Computed values

Mn2Ni10Al3Ga (Amm2) by r2SCAN (remark: doubtful: it includes the strain energy of another functional's geometry) => ΔE_mix vs. I4/mmm MnNi5Ga2 and I4/mmm MnNi5Al2 -0.911 meV per atom